Calculations on chalcopyrite BeSiSb2 in I-42d with HSEsol yield a volume of 23.8 Å³ per atom. With r²SCAN, we obtain for Sr24Sb8Po(BO2)(BO3)7 in Amm2 a volume of 22.1 Å³ per atom. Calculations on NaSmCoWO6 in P2_1 with r²SCAN+U yield a volume of 11.8 Å³ per atom. Calculations on Li4CaMg8 in I4/mmm with r²SCAN+rVV10 yield a volume of 22.7 Å³ per atom. With r²SCAN, we obtain for weberite-type Sm3TaO7 in C222_1 a volume of 14.2 Å³ per atom. With r²SCAN, we obtain for Cu2GeSeS2 in Cmc2_1 a volume of 19.3 Å³ per atom. With r²SCAN, we obtain for CaRh in Pm-3m a volume of 19.5 Å³ per atom. Calculations on ordered RhSn0.5Ge0.5 in P2_1/c with r²SCAN yield a volume of 16.8 Å³ per atom.